DFT results

At the rev-vdW-DF2 level, the band of the N-C stretch of CH3 bonded to N (mixed with the N-C stretch of CH2 bonded to C and N; the higher in wavenumber of 2 such; one mode per cell) at the reacting site after the step O-H* + Hf(NEtMe)4 → O-Hf(NEtMe)3* + HNEtMe on (101) surface of α-cristobalite SiO2 with 4.9 Q³ silanols/nm² (1.6 nm² cell) (remark: such values missed their lab check in r2SCAN+rVV10; the product may have lower forms) shows a harmonic frequency ω of 1123 1/cm.